Formula, Space group, System, Functional, Remark, Result
"Ir(111), with a quarter layer of O in fcc hollows (2×2)", -, "C atom (bonded to 3 H and N; C-N 1.40 Å; one of 2 alike) of intact adsorbed SiMe2(NMe2)2, coverage 0.98 per nm²", RPBE ΔSCF on r2SCAN+rVV10 geometries, not checked against measurements, C 1s core-level shift relative to C bonded to 3 H and N in gas-phase SiMe2(NMe2)2 after adding the work function of the adsorbate-free surface -0.70 eV
zinc-blende BN, -, "Na incorporated on the B sublattice (Na_B), q = +1, S = 3/2, without phonon–carrier scattering, n_def = 1×10²⁰ cm⁻³", PBEsol (partly with r2SCAN force constants) + T-matrix and Boltzmann transport, "the same calculation in r2SCAN missed its lab check on dopants that give free carriers; the defect's scattering is probably a little low; leaves out scattering by the defect's spin or reorientation; from a small supercell, whose images affect the defect strongly", mean defect scattering rate of 3 THz phonons 2.3 ns⁻¹; mean defect scattering rate of 4 THz phonons 23 ns⁻¹; mean defect scattering rate of 6 THz phonons 470 ns⁻¹; mean defect scattering rate of 8 THz phonons 72 ns⁻¹; mean defect scattering rate of 12 THz phonons 81 ns⁻¹; mean defect scattering rate of 16 THz phonons 130 ns⁻¹
peroxide defect (q = +2) formed by hole self-trapping in amorphous In-Ga oxide with In:Ga = 1:1, -, "on atoms within a few Å of an O site at the top of the valence band, originally bonded to In at 2.00 Å, In at 2.04 Å", HISS, "a learned potential made the glass; not checked against measurements, and a related check on crystals missed; a single hole may be bound too weakly; one site in one model; includes a lasting rearrangement of the glass", effective U parameter (correlation energy) -0.35 eV
surface-bound atomic phosphorus on tungsten (110), -, "most favorable site, 1.8 P atoms nm⁻²", rev-vdW-DF2, -, "P vibrational frequency (lowest of three modes, frozen lattice) 115 cm⁻¹; middle of the three vibrational frequencies of P (host atoms fixed) 277 cm⁻¹; ν_max(P) (highest of 3 modes, fixed host) 341 cm⁻¹"
underdense amorphous InGaZnO₄ of density 5.53 g/cm³, -, "In atom (bonded to 6 O; 3.71 Å from the defect) at an O vacancy holding one H (charge +1; as H on metal; the missing O was bonded to 1 In and 2 Zn; nearest metals Zn at 1.5 Å, Zn at 1.6 Å, In at 2.5 Å, Ga at 2.9 Å and Zn at 3.4 Å)", r²SCAN, "not checked against measurements; a learned potential made the glass; without the cell's charged background, about 0.2 eV higher per unit of positive charge; with the core hole its sign may differ", "In 1s binding energy shift in the initial-state approximation, relative to the In mean in the pristine film -0.04 eV; defect-induced initial-state shift in the In 1s binding energy of the same atom -0.04 eV"
"Si(100)-(2×1), with one Cl on each dimer atom", -, "reaction Cl* + PH3 → PH2* + HCl, 1.18 nm² cell, gas at 10 Pa", transition-state theory on ωB97M-V//r2SCAN+rVV10, r2SCAN+rVV10 missed its lab check on sticking probabilities, Arrhenius E_a of the reaction from the adsorbed state at 250 °C 1.05 eV; base-10 logarithm of the unimolecular rate constant from the adsorbed state in s⁻¹ at 250 °C -0.1; base-10 logarithm of the reverse rate coefficient in s⁻¹ at 250 °C 10.5; log10 of the reaction probability at 250 °C -12.9
Nb₅Si₃B, P6₃/mcm, r2SCAN-relaxed structure, PBEsol + Boltzmann transport with a constant mean free path, not checked against measurements, "three-axis average of the transverse orbital MR at a field-mean free path product of 100 T nm 4.7 %; three-axis average of the transverse orbital MR at a field-mean free path product of 1000 T nm 88 %; longitudinal orbital magnetoresistance Δρ/ρ at Bℓ = 100 T nm, averaged over three axes 2.3 %; longitudinal orbital magnetoresistance Δρ/ρ at Bℓ = 1000 T nm, averaged over three axes 30 %"
dissociative electron attachment to gas-phase ZrF₄(CO) yielding ZrF₃(CO)⁻ + F, -, -, PBE0-D3(BJ)//ωB97X-D3(BJ), not checked against measurements, thermochemical threshold E_th(0 K) 4.40 eV
amorphous In-Ga-Zn oxide (In:Ga:Zn = 1:2:1), -, "O atom (bonded to 2 In and 2 Ga; 3.75 Å from the defect) at an O vacancy (charge +2; the missing O was bonded to 1 In, 1 Ga and 1 Zn; nearest metals Zn at 2.1 Å, Ga at 2.7 Å, In at 2.9 Å, Zn at 3.4 Å and Ga at 3.5 Å)", r²SCAN, such values missed their lab check; a learned potential made the glass; includes a lasting rearrangement of the glass, ¹⁷O quadrupolar coupling constant C_Q 3.45 MHz; EFG tensor asymmetry 0.39
the gas-phase reaction SiCl(CH3)3 + Si(NH2)3 → Si(CH3)3 + SiCl(NH2)3, -, "second reactant: a molecular model of a K centre, which is a threefold Si with an unpaired electron; surface modeled: silicon nitride", transition-state theory with Eckart tunneling on ωB97M-V//ωB97X-D3(BJ), not checked against measurements, "log10 per-collision reaction probability (HPL, 100 °C) -14.0; log10 per-collision reaction probability (HPL, 200 °C) -12.3; log10 per-collision reaction probability (HPL, 300 °C) -11.2; log10 per-collision reaction probability (HPL, 400 °C) -10.4"
the reaction CH3C(O)CHCHCHCH* → CH3C(O)CHCHCHC* + H* on Ru(0001), -, -, harmonic transition-state theory on rev-vdW-DF2, this method missed its lab check on barriers, "log10 k_f(200 °C) in s⁻¹ 11.2; log10 k_f(300 °C) in s⁻¹ 11.5; log10 k_f(400 °C) in s⁻¹ 11.7; log10 of the reverse rate constant in s⁻¹ at 300 °C, per site at unit coverages 8.3"
amorphous TiO₂ with 4.1 OH/nm², -, "reaction O-H* + Ru(cymene)(chd) → O-Ru(cymene)(chd·H)* (Ru(cymene)(chd) = (1,3-cyclohexadiene)(p-cymene)ruthenium), 1.46 nm² periodic slab model", HSE06-D3(BJ)//r2SCAN+rVV10, r2SCAN+rVV10 missed its lab check on barriers; a lower path may exist; one patch of a glass that a learned potential made, "energy barrier with respect to the adsorbed state 0.49 eV; transition-state level, with the zero of energy at the separated reactants -1.07 eV"
dissociation of adsorbed IrH into adsorbed Ir and adsorbed H on Al/Ir-terminated IrAl(110), -, -, rev-vdW-DF2, -, "d(Ir–H) at the transition state for the bond being cleaved 2.09 Å; abs(ν_imag) at the TS, rigid slab 309 cm⁻¹; q_ads(TS), net Bader charge -1.16 e; ZPE correction to the forward barrier -0.05 eV"
amorphous HfO₂ with 6.7 OH groups/nm², -, "C atom (bonded to 2 H, C and Ga; one of 3 alike) of intact adsorbed GaEt3, surface concentration Γ = 0.84 nm⁻²", PBEsol ΔSCF on r2SCAN+rVV10 geometries, "its lab check passed, but had no case like this; one small patch, and a learned potential made the glass", "C 1s core-level binding energy (CLBE, from the surface's pre-adsorption vacuum level, aligned to one measured peak) 287.56 eV"
β-Ga2O3 (C2/m) with In on 2.5% of the Ga sites (9.5×10²⁰ cm⁻³), -, "periodic array of neutral dopants, site beside 6 O, at the undoped r2SCAN lattice, no spin-orbit coupling", r²SCAN, not checked against measurements, electron–dopant scattering potential (rms matrix element × cell volume) for states 0.67 Å⁻¹ apart and 1.19 eV from the band edge 13 eV Å³
isolated system of one neutral fluorine atom and one neutral lanthanum atom, -, "lowest-lying state found, measured from the free-atom dissociation limit", scalar-relativistic LDA, not checked against measurements, interaction energy ΔE_int at 1.2 Å 18.24 eV; interaction energy ΔE_int at 1.3 Å 8.050 eV; interaction energy ΔE_int at 1.4 Å 1.678 eV; interaction energy ΔE_int at 1.5 Å -2.406 eV; interaction energy ΔE_int at 1.6 Å -5.018 eV